DFT results

Calculations on Ti2PtAu (P4/mmm, No. 123) (lattice parameters set to Ti2PtPd values) with HISS yield a calculated energy band gap of 0.00 eV.
Calculations on Ni3In2Se2 shandite with mBEEF yield a calculated energy band gap of 0.00 eV.